At the r²SCAN level, the (001) face of Ni₅Ge₃ in C2/c (outermost layer Ni, subsurface Ni and Ge and, on the other side, outermost layer Ge, subsurface Ni) shows a surface energy averaged over both terminations of 1.58 J/m2 and a mean direction-averaged surface stress (tensile positive) of 1.8 N/m. At the r2SCAN with HSE06 band edges level, F on O's site in Pr2(HPO3)3·H2O in P21/c (site 4e at 0.34 0.12 0.8, in equilibrium with the phases into which the crystal would decompose) shows a defect formation energy of the +1 charge state for E_F at the valence band edge of -3.10 eV and a defect formation energy of the -1 charge state for E_F at the valence band edge of 4.87 eV.